Simulation summary

| Formula | Space group | System | Method | Remark | Result |
|---|---|---|---|---|---|
| WMn<sub>2</sub>Ni | No. 123 | - | r²SCAN-L | - | ΔE<sub>f</sub> 0.03 eV atom⁻¹ |
| Ba<sub>2</sub>Cd<sub>4</sub>InSi<sub>3</sub> | No. 115 | on the lattice of Ba2Ag4InSi3 | r2SCAN | - | DOS within ~0.2 eV of E<sub>F</sub> 0.268 states/eV per atom |
| ZnSnSe<sub>3</sub> | No. 148 | - | MACE-MPA-0 (machine-learned potential) | - | V/N 26.8 Å^3/atom |
| Au<sub>2</sub>Pd<sub>3</sub>NiIn<sub>2</sub> | No. 38 | - | r²SCAN+rVV10 | - | DOS within ~0.2 eV of E<sub>F</sub> 0.323 states/eV per atom |
| PbCu<sub>3</sub>Te<sub>2</sub>Se<sub>2</sub> | No. 42 | - | PBEsol | - | V/N 25.0 Å^3/atom |
| AgAlSe<sub>2</sub>O<sub>8</sub> | No. 12 | - | PBEsol | without LO-TO splitting | highest optical phonon frequency at Γ 919 cm^-1 |
| Tl2Te5 | C2/m | - | MACE-MPA-0 (machine-learned potential) | - | V/N 36.4 Å^3/atom |
| Ag<sub>2</sub>Sc<sub>2</sub>Te<sub>3</sub>Se | No. 7 | - | PET-OMAD-S (machine-learned potential) | without LO-TO splitting | highest optical phonon frequency at Γ 276 cm^-1 |
| Y<sub>4</sub>PdNi<sub>2</sub>Zn | No. 166 | - | MACE-MPA-0 (machine-learned potential) | - | C44 29.75 GPa; polycrystalline Poisson's ratio ν (Hill average) 0.331; polycrystalline longitudinal elastic wave velocity v<sub>l</sub> 4.225 km s⁻¹; transverse wave speed c<sub>T</sub> in a polycrystalline solid 2.122 km s⁻¹; Debye characteristic temperature from elastic data 256.6 K |
| VInF<sub>3</sub> | No. 221 | - | HSE06 | - | calculated E<sub>gap</sub> 2.27 eV |
| In3TiSn2N2 | P3m1 | - | PBEsol | - | ΔE<sub>f</sub> -0.17 eV atom⁻¹ |
| Ta2Pd3Au4 | C2/m | - | HISS+SOC | - | calculated E<sub>gap</sub> 0.00 eV |
| MnFeCo<sub>2</sub>Ni<sub>4</sub> | No. 25 | - | r2SCAN | - | V/N 11.1 Å^3/atom |
| ZrRuCo4 | F-43m | +2% biaxial strain in the (001) plane | r2SCAN | - | DOS within ~0.2 eV of E<sub>F</sub> 0.970 states/eV per atom; spin polarisation near the Fermi level -50.82 %; largest local magnetic moment (spin contribution) 1.766 Bohr magnetons |
| BaCu2P2 | I4/mmm | - | r2SCAN | - | ΔE<sub>f</sub> -0.64 eV atom⁻¹ |
| BaCa<sub>2</sub>NP | No. 123 | at 3 GPa | r2SCAN | - | cell length a 4.736 Å; mass per unit volume 3.711 g/cm^3; average nearest-neighbor distance 2.614 Å; minimum first-shell distance around Ca 2.368 Å; maximum first-shell Ca–neighbour separation r<sub>max</sub> 2.368 Å; ΔV/V<sub>0</sub> -4.716 % |
| NbAu | No. 123 | - | r²SCAN-L | - | ΔE<sub>f</sub> -0.06 eV atom⁻¹ |
| p-chloranil (C<sub>6</sub>Cl<sub>4</sub>O<sub>2</sub>) | - | +1.5% biaxial strain in the (001) plane | HSE06+D3 | - | calculated E<sub>gap</sub> 2.60 eV |
| SnSSe | P63mc | +3% biaxial strain in the (0001) plane, other dimensions held | PET-OMat-S+D3(BJ) (machine-learned potential) | - | lowest ω<sub>opt</sub>(Γ) (< 0 if imaginary) 21.22 cm^-1 |
| CsAgS<sub>3</sub> | No. 15 | - | PET-OMat-S (machine-learned potential) | without LO-TO splitting | highest optical phonon frequency at Γ 420 cm^-1 |
| CuPS3 | P42/mnm | at 4 GPa | SevenNet-l3i5 (machine-learned potential) | - | V/N 18.9 Å^3/atom |
| Sr2PI | R-3m | - | HSE06 | - | C13 16.71 GPa; C33 46.57 GPa; C44 16.50 GPa; polycrystalline Poisson's ratio ν (Hill average) 0.242; polycrystalline longitudinal elastic wave velocity v<sub>l</sub> 3.726 km s⁻¹; transverse wave speed c<sub>T</sub> in a polycrystalline solid 2.175 km s⁻¹ |
| TmCsTe2 | R-3m | - | HSE06 | doubtful | calculated E<sub>gap</sub> 1.38 eV |
| cubic silver tantalate | - | - | B3LYP | - | compression modulus 214 GPa |
| Ga<sub>6</sub>O | No. 166 | - | GAM | - | calculated E<sub>gap</sub> 0.00 eV |
| SmCo3B | Pm-3m | on the lattice of SmRh3B | PBEsol | - | net magnetization 1.32 μB/atom |
| Y<sub>3</sub>RuSn<sub>3</sub>Ge<sub>2</sub> | No. 189 | +1.5% uniaxial strain along [1-100], other dimensions held | HSE06 | - | calculated E<sub>gap</sub> 0.00 eV |
| PtI<sub>2</sub>Br | No. 15 | +2% biaxial strain in the (001) plane | HSE06 | - | calculated E<sub>gap</sub> 1.08 eV |
| Sc<sub>3</sub>VRu<sub>4</sub> | No. 166 | +1.5% biaxial strain in the (0001) plane | PET-OMat-S (machine-learned potential) | - | strain energy 4.582 meV atom⁻¹; mean in-plane stress σ<sub>∥</sub> (positive = tensile) 3.090 GPa |
| Ge<sub>2</sub>BiO<sub>3</sub> | No. 12 | - | rev-vdW-DF2 | - | V/N 17.3 Å^3/atom |
| Mn<sub>2</sub>Al | No. 139 | - | optPBE-vdW | - | C13 159.6 GPa; C33 271.3 GPa; C44 171.8 GPa; polycrystalline Poisson's ratio ν (Hill average) 0.245; polycrystalline longitudinal elastic wave velocity v<sub>l</sub> 7.526 km s⁻¹; transverse wave speed c<sub>T</sub> in a polycrystalline solid 4.372 km s⁻¹ |
| NiCo2Cu2Al | Imm2 | - | PBEsol | - | net magnetization 0.46 μB/atom |